Simulation summary

[r2SCAN] orthorhombic Tb4O4S3(101) surface in Amm2, #38 (remark: may be polar): surface energy = 1.0 J/m2
[r2SCAN] AlCr4B6 MAB phase: magnetic moment = 0.2 μB/atom
[r2SCAN] BaTiN2 in P4/nmm: electronic permittivity by r2SCAN = 7.68
[r2SCAN] AgCu2SbS4 in Pmn21, (210) surface: surface energy = 0.3 J/m2
[r2SCAN] monoclinic RhFe3As8 in P2/m, #10: density = 7.62 g/cm³, energy above competing phases = 18 meV/atom, cohesive energy = 3.76 eV/atom, states at Fermi level = 0.21 per eV per atom
[r2SCAN] cubic Mg6SiO8 in Fm-3m, #225: shear modulus = 121 GPa, Young's modulus = 289 GPa
[r2SCAN+U] orthorhombic Ga2ZnO4 in Imma, #74: magnetic moment = 0.0 μB/atom
[r2SCAN] trigonal NiMnSb2 in P-3m1, #164: shear modulus = 41 GPa, Young's modulus = 104 GPa